DFT results

| compound | system | functional | remark | segregation energy at the most favorable segregation site, referenced to the lowest-energy bulk Mo site (negative means segregation is favorable) [eV] |
|---|---|---|---|---|
| B at the Σ3(110) twist GB in bcc Mo | 1.19 at/nm² of solute | DFT-PBEsol | the same calculation in r2SCAN missed its lab check | -1.24 |